Computed values

the Mg₂ZnO₃ (001) surface in No. 12 (t_film = 11.3 Å) was studied in PET-OMAD-S (machine-learned potential), where its surface energy equals 1.41 J/m².